First-principles data

With LDA, we obtain for BFe in Cmcm an orbital moment of the most magnetic element of 0.043 μB.

Calculations on C6H4Br2S in P21/c (external pressure of 1 GPa) with r2SCAN+D3(BJ) (remark: doubtful) yield a mean electron mass of 3.43 m_e.

Calculations on AuCNO in Cmcm with LDA yield a mean electron mass of 1.46 m_e.

With PBEsol, we obtain for Cu3Mo in P63/mmc an energy of formation of 0.34 eV/atom.

Calculations on 2H-CuO2Y (under biaxial strain of -2.4% in the (10-10) plane) with HSE06 yield a mean electron mass of 0.69 m_e.

With HSE06+D3(BJ), we obtain for S4Se2V2W in P3m1 a calculated band gap of 0.00 eV.

With r2SCAN+D4, we obtain for C16H11IO in P1 a hole mass (harmonic mean over directions) of 2.519 m_e.

With SevenNet-l3i5 (machine-learned potential), we obtain for CdNi5P in P4/mmm a lowest optical phonon at the zone centre (negative if imaginary) of 114.6 cm⁻¹.

With PBEsol, we obtain for Mn2MoN in R3m (under biaxial strain of -1% in the (11-20) plane) a lattice constant c of 20.34 Å, a density of 8.872 g/cm³, a mean distance to the nearest neighbour of 2.114 Å, a shortest distance from N to its first shell of neighbours of 1.930 Å, a longest distance from N to its first shell of neighbours of 1.973 Å and a strain normal to the (11-20) plane of 0.920 %.

Calculations on Ba2MnVO6 in Fm-3m (at 10 GPa) with PET-OMat-S (machine-learned potential) yield a volume of 12.2 Å³/atom.

With PBEsol, we obtain for MnNi2Pt in P4/mmm (external pressure of 2.5 GPa) a net moment of 1.13 μB/atom.

With HSEsol, we obtain for AuCoCu3In in P3m1 a density of states within about 0.2 eV of the Fermi level of 0.269 states/eV per atom, a spin polarisation near the Fermi level of -10.90 % and a largest spin moment on one atom of 2.012 μB.